With HSE06 ΔSCF on r2SCAN geometries, we obtain for a metal with a share of the trapped electrons at an O vacancy holding one H (charge -1; with two electrons trapped on metals) in amorphous InGaZnO4 (remark: not checked against measurements; a learned potential made the glass; without the cell's charged background, about 0.2 eV higher per unit of positive charge; some sites may ionize in a larger cell; some sites aren't minima in HSE06; some sites include a lasting rearrangement of the glass; most sites are probably less stable than at charge +1) a Ga 2p BE shift vs. the defect-free film's Ga mean (average of 25 Ga sites) of -0.59 eV, a lowest shift in Ga 2p core-electron binding energy (ΔCEBE) among 25 gallium sites, measured from the gallium mean in the defect-free film of -1.24 eV, a Ga 2p BE shift vs. the defect-free film's Ga mean (highest of 25 sites occupied by Ga) of -0.04 eV, an In 3d BE shift vs. the defect-free film's In mean (average of 36 In sites) of -0.46 eV, a lowest shift in In 3d core-electron binding energy (ΔCEBE) among 36 indium sites, measured from the indium mean in the defect-free film of -1.22 eV and an In 3d BE shift vs. the defect-free film's In mean (highest of 36 sites occupied by In) of 0.42 eV.